Simulation summary

brannerite-type zinc metavanadate was studied in r2SCAN, where its magnetic moment equals 0.0 μB per atom.